DFT results

According to harmonic transition-state theory on RPBE//rev-vdW-DF2, the reaction CH3CH2OH* → CH2CH2OH* + H* on Mo(110) precovered with 10.7 F per nm² (1.12 nm² cell) (remark: the layer has a lower arrangement that the search missed; the layer rearranges into a higher form than its reference, and a lower one may exist; any barrier to entering the layer is left out) has a log10 of the reaction probability per collision from the gas (300 °C, if the layer doesn't block it) of -12.3. At the harmonic transition-state theory on rev-vdW-DF2 level, the reaction Ru(dmbd)(CO)3* → Ru(CH3C(CH)C(CH2)CH3)(CO)3* + H* on Ru(0001) precovered with 7.5 O per nm² (1.59 nm² cell, dmbd: 2,3-dimethylbutadiene) (remark: this method missed its lab check on clean surfaces' barriers; may be too fast, as any rise to the separated fragments isn't counted) shows a log10 of the reaction probability per collision from the gas (300 °C, if the layer doesn't block it) of 0.0.